DFT results

Calculations on CoP2O6 (space group C2/c) with r2SCAN+U yield an electron density of states mass of 13 m_e, an effective density of conduction states at 300 K of 1.1e+21 per cm³, a distance to the next conduction band of its spin of 0.07 eV, a distance to the conduction bottom of the other spin of 0.11 eV, a hole density of states mass of 12 m_e and an effective density of valence states at 300 K of 1.1e+21 per cm³.
Calculations on Ce<sub>2</sub>ThN<sub>3</sub> (cerium thorium nitride) (space group P-3m1) with r²SCAN yield a formation energy of -1.72 eV per atom.
Calculations on Mn<sub>2</sub>PdO<sub>6</sub> (manganese palladium oxide) (space group C2/m) with HSE yield a theoretical band gap of 3.12 eV.
Calculations on C3H3AgN2O3S (space group No. 14) with r2SCAN+rVV10 yield a hole mass (along b) of 7.5 m_e.
With r2SCAN+rVV10, we obtain for C<sub>16</sub>H<sub>15</sub>BrN<sub>2</sub>S<sub>2</sub> (space group P-1) a mean Bader basin volume (C) of 9.5 Å³, a mean Bader basin volume (H) of 6.5 Å³, a mean Bader basin volume (N) of 13.1 Å³, a mean Bader basin volume (S) of 25.5 Å³ and a mean Bader basin volume (Br) of 32.7 Å³.
With r2SCAN+rVV10, we obtain for C<sub>15</sub>H<sub>12</sub>Br<sub>2</sub>N<sub>2</sub>O<sub>3</sub> (space group Cc) a formation energy of -0.14 eV per atom.
Calculations on Y<sub>3</sub>MgAgAu<sub>2</sub>Ga<sub>2</sub> (space group Amm2) with r²SCAN yield a bulk modulus of 86 GPa.
Calculations on C<sub>14</sub>H<sub>15</sub>N<sub>3</sub>OS (space group P2<sub>1</sub>) with r2SCAN+rVV10 shifted to the HSE06 gap yield an onset of direct absorption at 1 per μm of 3.72 eV, a theoretical onset above band gap of 0.03 eV, an onset of direct absorption at 10 per μm of 4.29 eV, a direct absorption at 589 nm of 0.00 per μm and an efficiency of an ideal solar cell 0.5 μm thick by direct absorption of 0.5 %.
With r²SCAN, we obtain for Ti<sub>5</sub>RhSb<sub>2</sub> (titanium rhodium antimonide) (space group I4/mcm) a formation energy of -0.58 eV per atom.
With r²SCAN, we obtain for Ni<sub>4</sub>InSb<sub>12</sub> (nickel indium antimonide) (space group Im-3) a shear modulus of 34.6 GPa, a Young's modulus of 90.7 GPa, a Poisson ratio of 0.31, a density of 7.59 g/cm³, a hydrostatic bulk modulus of 79.4 GPa and a universal anisotropy index of 0.52.
Calculations on Pu<sub>3</sub>SeI<sub>7</sub> (space group P3m1) with r2SCAN+rVV10 yield a magnetisation of 0.38 T.
Calculations on the Ba-Rh-Pt-Sn compound Ba<sub>2</sub>Rh<sub>3</sub>PtSn<sub>4</sub> (space group P-4m2) with r²SCAN yield a mean Bader basin volume (Ba) of 25.2 Å³, a mean Bader basin volume (Rh) of 23.8 Å³, a mean Bader basin volume (Pt) of 25.3 Å³ and a mean Bader basin volume (Sn) of 22.3 Å³.
With r²SCAN, we obtain for the Rh-Pd-Al compound Rh<sub>2</sub>PdAl<sub>8</sub> (space group P-1) a theoretical band gap of 0.00 eV.
With r²SCAN, we obtain for LaMn<sub>2</sub>As<sub>2</sub> (lanthanum manganese arsenide) (space group I4/mmm) a mean Bader basin volume (La) of 23.7 Å³, a mean Bader basin volume (Mn) of 13.4 Å³ and a mean Bader basin volume (As) of 26.0 Å³.
Calculations on C<sub>8</sub>H<sub>10</sub>N<sub>14</sub>O<sub>4</sub> (space group P-1) with r2SCAN with spin–orbit coupling yield a valence spin splitting of 0.00 meV, a valence spin splitting coefficient α of 0.00 eV Å, a conduction spin splitting of 0.00 meV and a conduction spin splitting coefficient α of 0.00 eV Å.
With r²SCAN, we obtain for Zn<sub>4</sub>B<sub>6</sub>O<sub>13</sub> (space group I-43m) a field gradient Vzz (Zn) of -4.43 ×10²¹ V/m², a field gradient's asymmetry (Zn) of 0.00, a quadrupole coupling size (Zn) of 13.1 MHz, a highest NQR line (Zn) of 3.92 MHz, a field gradient Vzz (B) of -0.148 ×10²¹ V/m² and a field gradient's asymmetry (B) of 0.00.